Within PBEsol, a boron-on-carbon substitution (site 4 of 4) in monoclinic ordered Ta₀.₈₇₅Nb₀.₁₂₅C (P2/m) (1 of 16 replaced) is found to have a substitution energy of 0.1 eV.